Formula, System, Method, Remark, (+3/+2) charge-transition level measured from the valence-band top of bixbyite In2O3 [eV], (+2/+1) charge-transition level measured from the valence-band top of bixbyite In2O3 [eV]
W-for-In substitution with H introduced near the bixbyite In2O3(001)/amorphous Al2O3 heterointerface, "3.7 Å deep in bixbyite-phase In2O3, relative to interface 1", r²SCAN, one site in one model; one charge is only metastable; the passivant doesn't stay bonded at the defect; the same calculation in HSE06 missed its lab check, 2.13, 2.36